When N at a vacancy trap site in hexagonal Ru (space group P63/mmc, no. 194) is calculated with RPBE on rescaled r²SCAN geometries (remark: not checked against measurements), the base-10 logarithm of the number of vacancies per host atom needed to bind half of the nitrogen atoms at 100 °C is -16.3, the base-10 logarithm of the number of vacancies per host atom needed to bind half of the nitrogen atoms at 400 °C is -9.2 and the base-10 logarithm of the number of vacancies per host atom needed to bind half of the nitrogen atoms at 800 °C is -5.9.

When the Mg-H pair (Mg_{Hf}–H_{i}) in monoclinic HfZrO4 (hafnium zirconium oxide) (space group Pc, no. 7) (polar orthorhombic phase, Hf and Zr in alternate (001) planes, charge -1, C1 symmetry, local vibrational mode: the highest of 2, mainly a stretch of O-H) is calculated with HSE06 at r²SCAN's lattice, the mode frequency (harmonic) is 3709 cm-1.

When the reaction SiCl3F(a) → SiCl3(a) + F(a) on PtSi(011), Si termination, b < a < c axis convention is calculated with r²SCAN+rVV10//rev-vdW-DF2 (remark: the same calculation in rev-vdW-DF2 missed its lab check), the Ea from the adsorbed reactant is 0.99 eV and the ETS relative to the gas-phase reactant is 0.57 eV.

When Pca21-phase ZrO2 doped with 3.12% La and 3.12% Gd (cation-site basis) and containing 1.56% compensating O vacancies (O-site basis) (stress-free, one quasi-random Zr30LaGdO63 cell) is calculated with r²SCAN+rVV10, the mean qB(La) is 2.12 e, the mean qB(Zr) is 2.68 e, the mean qB(Gd) is 2.21 e and the mean qB(O) is -1.35 e.

We ran HSE06-D3(BJ)//r²SCAN+rVV10 on an inhibitor layer of acetylacetone (enol) (bound by Hacac + NH2* → C5H7O2* + NH3) on amorphous Si3N4 with 4.3 NH2 and 4.3 NH per nm² (1.16 nm² cell) (remark: r2SCAN+rVV10 missed its lab check on layers' densities and losses; one patch of a glass that a learned potential made; the slab has a lower form; this layer may not form) and found that its saturation density of molecules, until sites are exhausted or further molecules bind over 0.5 eV more weakly than the first is 2.6 molecules per nm².

We ran RPBE ΔSCF on r²SCAN+rVV10 geometries on a surface Cu atom (bonded to H and 9 Cu; 0.1 Å above the adsorbate-free surface's top heavy atom) beside intact adsorbed SiH(NMe2)3 on Cu(111) (clean surface) (coverage 1.14 per nm²) (remark: its lab check passed, but had no case like this) and found that its Cu 2p3/2 core-electron binding energy (CEBE) from EF on a scale anchored to one measured line is 932.78 eV and its Cu 2p3/2 core-level shift with respect to the substrate line is -0.03 eV.

We ran harmonic transition-state theory on rev-vdW-DF2 on the reaction Al(hfac)I2* → AlI2* + hfac* on Al-terminated θ-CuAl2(001) (hfac: hexafluoroacetylacetonate) (remark: this method missed its lab check on barriers; an adsorbate has partly split) and found that its log10 kf(200 °C) in s⁻¹ is 5.6, its log10 kf(300 °C) in s⁻¹ is 6.9 and its log10 kf(400 °C) in s⁻¹ is 7.8.

We ran rev-vdW-DF2//r²SCAN+rVV10 on the reaction [C2H3O2]* + Hf(NMe2)4 → NMe2* + [C2H3O2]Hf(NMe2)3 (Hf(NMe2)4 = tetrakis(dimethylamido)hafnium) at a full inhibitor layer of acetic acid (bound by AcOH + OH* → C2H3O2* + H2O; 3.4 per nm²), less one molecule per cell, on a-WO3 surface (4.1 OH nm⁻²) representing the native oxide of tungsten (1.46 nm² cell) (remark: not checked against measurements; from a constrained structure, not a true saddle; may be too low, as electrons probably enter the slab's coarsely sampled conduction band; one patch of a glass that a learned potential made) and found that its ETS − E(separated reactants) is 0.42 eV and its activation barrier relative to the adsorbed state is 1.69 eV.

We ran HSE06 on r²SCAN+rVV10 geometries on substitutional Nb on the Ga site at the 180° domain wall lying in the (10-10) plane of wurtzite GaN (the zigzag inversion boundary IDB*, charge +2, one defect per 99 Å² of wall, wall moving held flat) (remark: not checked against measurements) and found that its activation energy for motion of an equal area of pristine domain wall is 3.425 eV.

We ran PBEsol at r²SCAN's lattice on the C-Ca pair (C_{Al}–Ca_{Al}) in α-Al2O3 (space group R-3c, no. 167) (charge -2, C1 symmetry, local vibrational mode: the highest of 2, mainly a stretch of O-C) (remark: its lab check passed, but had no case like this) and found that its mode frequency (harmonic) is 1255 cm-1.

When a Zn atom (bonded to 4 O; 2.87 Å from the defect) at interstitial H (charge -1; as H on metal; nearest metals Zn at 1.6 Å, Ga at 2.4 Å, Zn at 2.8 Å, Zn at 2.9 Å and Zn at 3.0 Å) in non-crystalline In–Ga–Zn oxide with [In]:[Ga]:[Zn] = 1:3:6 is calculated with LAK on r²SCAN geometries (remark: such values missed their lab check; a learned potential made the glass; usually not the lowest form at this charge), the ⁶⁷Zn quadrupole coupling C_Q (eQV_zz/h) is -20.6 MHz.

When the 4-formula-unit SrTiO3 perovskite supercell with 1 Hf substituted for Ti ((001) film at +3% biaxial strain, space group P2) is calculated with HSE06 on r²SCAN+rVV10 geometries (remark: not checked against measurements; for one orientation of the dopants), the calculated energy gap is 4.2 eV.

When P at the Mo Σ3 (111) symmetric tilt GB with [1-10] tilt axis (bcc) (one solute atom per 0.69 nm²) is calculated with DFT (r2SCAN) (remark: only its sign was checked against measurements), the free-surface minus interface segregation energy per solute atom (Rice-Wang, negative = embrittling), with the most stable site on either fracture surface is -0.73 eV and the change in ideal work of separation per area, solute in its most stable free-surface site on either side is -0.17 J/m^2.

When CH2CCH2_ads on platinum (111) is calculated with rev-vdW-DF2, the d(C_ads–Pt_surf), shortest is 2.01 Å, the r_max(C–H), adsorbate-internal bonds is 1.10 Å and the longest intra-adsorbate C-C bond length is 1.46 Å.

When the aqueous equilibrium [TiCl(H2O)5]³⁺ + Cl⁻ ⇌ [TiCl2(H2O)4]²⁺ + H2O is calculated with DLPNO-CCSD(T)/CBS//B3LYP-D4 plus ωB97M-V/SMD solvation with no outer waters (remark: the same calculation in ωB97M-V/SMD missed its lab check; the method's mean absolute error on like measurements is 9.5 log units), the log K for binding at 25 °C is 19.7.

We ran r²SCAN+rVV10 on wurtzite AlN with Sc on 16.7% of the cation sites ((0001) film at 0% biaxial strain, one quasi-random Al40Sc8N48 cell) and found that its density ρ is 3.338 g/cm³, its effective polar phonon frequency perpendicular to c is 644 cm-1 and its effective polar phonon frequency (∥ c) is 553 cm-1.

We ran r²SCAN ΔSCF on r²SCAN+rVV10 geometries on a Br atom (bonded to Si of the surface; one of 2 alike) of reacted Br2 (split into 2 × Br (on Si)) on bare Si(100), with buckled dimers (p(2×2)) (coverage 0.85 per nm²) (remark: its lab check passed, but had no case like this; other products may be lower) and found that its Br 3d5/2 core-electron binding energy (CEBE) from the adsorbate-free substrate's vacuum level on a scale anchored to one measured line is 74.14 eV.

When GaN (P63mc) with Si on 2.08% of the Ga sites (9.2×10²⁰ cm⁻³) (periodic array of neutral dopants, at the undoped r2SCAN lattice, no spin-orbit coupling) is calculated with DFT (r2SCAN) (remark: the same calculation in HSE06 missed its lab check), the m*_opt ∥ c (undoped host, rigid bands, same n) is 0.389 m_e and the basal-plane (⊥ c) electron conductivity mass of the pristine host under equivalent rigid-band n-type doping is 0.437 m_e.

When a vacancy of C next to a vacancy of C in C (space group Fd-3m) (charge 0, spin 1, about C2 symmetry, nucleus: C with 4 C at 1.54 to 1.56 Å, 4.4 Å from the atom with the most spin, mean of 2 alike) is calculated with PBEsol on HSE06 geometries (remark: the ground state is unsure; may be spin-contaminated), the isotropic ¹³C hyperfine coupling constant is 3.90 MHz, the ¹³C anisotropic hyperfine parameter b (A∥ = a + 2b) is 0.48 MHz and the integrated spin magnetization in the atom's Voronoi volume is 0.008 electrons.

When scission of surface-bound CH2NC into surface-bound CH2 and CN on the Ni/Si termination of NiSi(111) is calculated with rev-vdW-DF2 (remark: not checked against measurements), the reaction energy E_rxn, non-interacting separate adsorbates is -0.09 eV.

When the aqueous conversion of [Zr(NO2)(OH)3(H2O)2] (distorted octahedral, singlet, ligand bound by 1 O) to [Zr(NO2)(OH)3(H2O)3] (capped octahedral, singlet, ligand bound by 1 O) (balanced by liquid water; ligand, in any protonation state: nitrite) is calculated with r²SCAN-D4/SMD//B3LYP-D4 with no outer waters (remark: not checked against measurements), the standard ΔG at 25 °C is 24.1 kJ mol⁻¹.

We ran HSE06-D3(BJ) on r²SCAN+rVV10 geometries on 3L-WSe2 in the AbA-BcB-AbA configuration (sites lettered from the bottom, anions in capitals) (remark: not checked against measurements) and found that its electrostatic potential step Δφ across the slab (vacuum above minus below) is 0.0 mV and its P_2D (out of plane, positive upward) is 0.000 pC/m.

When the etch step (*NH)3SiF + CH3F(g) → (*NH)2SiF2 + *NH(CH3) (CH3F breaking the Si-N back bond; NH in place of three of the site's O neighbours) on α-cristobalite SiO2(101) with 4.9 single silanols per nm² (1.63 nm² cell) is calculated with HSE06-D3(BJ)//r²SCAN+rVV10 (remark: not checked against measurements), the adsorption energy before reaction (negative if bound) is -0.35 eV and the product energy with respect to the separated reactants is -0.46 eV.

When gallium-doped wurtzite Zn0.67Mg0.33O (12.5% of the cation sites) with 6.25% compensating cation vacancies (stress-free, one quasi-random Zn23Mg16Ga6O48 cell) is calculated with r²SCAN+rVV10, the average Born dynamical charge of Zn transverse to the c axis is 2.00 e, the mean Born dynamical charge of Zn along [0001] or [001] (c axis) is 2.03 e, the average Born dynamical charge of Mg transverse to the c axis is 1.90 e, the mean Born dynamical charge of Mg along [0001] or [001] (c axis) is 1.99 e, the average Born dynamical charge of Ga transverse to the c axis is 2.70 e and the mean Born dynamical charge of Ga along [0001] or [001] (c axis) is 2.79 e.

We ran DFT-LDA on wurtzite ZnO with Mg on 66.7% of the cation sites (stress-free, one quasi-random Mg32Zn16O48 cell) (remark: not checked against measurements) and found that its electromechanical coupling coefficient k_t² is 20.6 %.

When a Li interstitial in Ge (charge +1) is calculated with DFT (PBEsol) (remark: the host's gap nearly or wholly closes in this functional), the stretching force constant between lithium and each of its 4 nearest germanium atoms is 2.0 eV/Å² and the Li–Ge stretching force constant for the 5th to 10th nearest Ge atoms is 0.7 eV/Å².

We ran ωB97M-V without VV10//ωB97X-D3(BJ) on gaseous AlH2(NEtMe) (name: (ethylmethylamido)dihydridoaluminium) and found that its permanent dipole moment is 1.05 D.

We ran ωB97X-D3(BJ) on gaseous TaH2F (name: fluorodihydridotantalum) and found that its zero-point energy correction is 0.357 eV.

When the O-vacancy pair (O_{N}–V_{Si}) in sinoite (Si2N2O) (in its lowest form at each charge) is calculated with hybrid DFT (HSE06) (remark: it may have changed its form; not checked against measurements), the change in defect formation energy at +2% biaxial strain in the (001) plane for charge state -1, with the Fermi level at the VBM is -115 meV.

We ran transition-state theory on r²SCAN+rVV10 on the reaction Ge2H6(g) → GeH3* + GeH3* (dissociative adsorption) at the two atoms of one dimer (bare Si and bare Si) on Si(001)-2×1 with H background coverage around the reaction site and one Sb atom just beneath that site (2.36 nm² cell) (remark: this method missed its lab check on barriers) and found that its common logarithm of the rate constant in s⁻¹ for the adsorbed reactant to cross the barrier at 800 °C is 10.0 and its common logarithm of the rate constant in s⁻¹ for the adsorbed reactant to cross the barrier at 1000 °C is 10.4.

When an In atom (bonded to 6 O; 3.76 Å from the defect) at interstitial H (charge -1; as H on metal; nearest metals In at 1.9 Å, In at 2.0 Å, In at 2.9 Å, In at 3.1 Å and In at 3.1 Å) in In2O3 in the amorphous phase is calculated with HSE06 on r²SCAN geometries (remark: such values missed their lab check, which had only other elements; a learned potential made the glass; usually not the lowest form at this charge), the ¹¹⁵In C_Q is 193 MHz.

We ran PBE0-D3(BJ)/SMD//B3LYP-D4 on the aqueous-phase peracetic acid oxidation of the Si-Ge bond in a SiH2F-GeH3 cluster representing SiGe (3 further explicit waters, etchant at 1 mol/L, multistep oxidation) (remark: this method missed its lab check; ωB97M-V's barriers for Ge and SiGe are far above those from measured etch rates) and found that its free energy of activation ΔG_act (25 °C, max. rise from reactants or any prior minimum) is 59.1 kJ mol⁻¹ and its decadic logarithm of the Eyring–Polanyi rate per bond in s⁻¹ at 25 °C with etchant at 1 mol dm⁻³ is 2.4.